Computed values

formula & space group & case & observed & functional & remark & result \\
\hline
Hf$_{2}$AlN MAX phase & - & - & - & r2SCAN+rVV10 & - & calculated band gap 0.00 eV \\
Sr$_{2}$Ca$_{4}$TeS$_{5}$ & C2, monoclinic & - & - & PBEsol & doubtful & mean electron effective mass 0.39 electron masses \\
KCdSbBrCl$_{5}$ & P1, triclinic & - & - & PBEsol & - & formation energy -1.23 eV per atom \\
SrO$_{2}$ & Cmcm, orthorhombic & biaxial ε$_{∥}$ = -1%, (001) plane & - & r2SCAN & - & calculated band gap 3.04 eV \\
Ti2Nb2VN5 & P3m1 & - & - & MS-PBEl & - & formation energy -1.16 eV per atom \\
ZnHgTe$_{2}$ & P3m1, trigonal & biaxial ε$_{∥}$ = +3%, (11$\bar{2}$0) plane & - & SevenNet-l3i5 (machine-learned potential) & without LO-TO splitting & highest zone-center phonon frequency 153 cm⁻¹ \\
SrTa$_{2}$O$_{6}$ & C2/m, monoclinic & under +1.2% shear between [100] and [010] & unstrained SrTa2O6 (phase not stated): band gap 4.4 eV (powder) & HSE06 & - & calculated band gap 5.83 eV \\
InGa3AlAs5 & R3m & - & - & HSE06 & - & calculated band gap 0.91 eV \\
TiV$_{3}$O$_{6}$ & R3, rhombohedral & - & - & PBEsol & doubtful & bulk modulus 243 GPa \\
ZrPd$_{2}$Al & Immm, orthorhombic & - & - & EAM (force field) & doubtful & highest zone-centre vibration of the computed cell 230.9 cm⁻¹ \\
PdNiGe & P4/nmm, tetragonal & - & - & r2SCAN & - & resistivity from phonons at 300 K (in the basal plane) 11.39 μΩ cm; resistivity from phonons at 300 K (along c) 12.21 μΩ cm; electron-phonon coupling constant λ 0.122; electrons' mean free path at 300 K 25.23 nm \\
Sc$_{2}$MoAl$_{2}$Ga & C2/m, monoclinic & - & - & r2SCAN-L & - & formation energy -0.47 eV per atom \\
SrMg$_{2}$As$_{2}$ & I4/mmm, tetragonal & - & - & HSE06 & - & onset of strong absorption (10 per μm) 2.538 eV; reflectance at 589 nm 31.20 %; refractive index at 589 nm 3.531; extinction coefficient at 589 nm 0.044; refractive index at 193 nm 1.304; extinction coefficient at 193 nm 2.391 \\
SnGe3Se3Te & Pm & -1.6% biaxial strain in the (001) plane & - & r2SCAN+rVV10 & - & energy relative to the unstrained cell 3.550 meV/atom; mean in-plane stress, positive in tension -1.406 GPa \\
Ir$_{2}$Cu$_{3}$ & C2/m, monoclinic & - & - & HSE06 & - & calculated band gap 0.00 eV \\
Au$_{2}$HPS$_{4}$ & P1, triclinic & - & - & PET-OMat-S+D3(BJ) (machine-learned potential) & - & volume 20.0 Å³ per atom \\
Zr$_{2}$TaRu$_{6}$In$_{3}$ & Cmmm, orthorhombic & - & - & HSE06 & - & bulk modulus 204 GPa \\
Ga2Se2S & Cm & - & - & vdW-DF3-opt1 & - & volume 22.1 Å³ per atom \\
Sr2Au3Ge & R-3m & - & - & rev-vdW-DF2 & - & density of states within about 0.2 eV of the Fermi level 0.402 states/eV per atom \\
V$_{2}$W & I4/mmm, tetragonal & fixed Nb$_{2}$W cell & - & WC & - & density of states within about 0.2 eV of the Fermi level 1.524 states/eV per atom; mean Fermi velocity 2.943 10⁵ m/s \\
half-Heusler TiPtGe & - & -1% uniaxial deformation along [001] & - & SOGGA11 & - & energy relative to the unstrained cell 0.869 meV/atom; uniaxial stress, positive in tension -1.423 GPa \\
YAgGa & P$\bar{6}$m2, hexagonal & - & - & optB86b-vdW & - & volume 20.7 Å³ per atom \\
LaThN$_{2}$I & P2$_{1}$/m, monoclinic & - & - & mTASK & - & calculated band gap 3.69 eV \\
Ni2In-type MnCoGe & - & biaxial ε$_{∥}$ = +1.6%, (10$\bar{1}$0) plane & - & HSE06 & - & calculated band gap 0.00 eV \\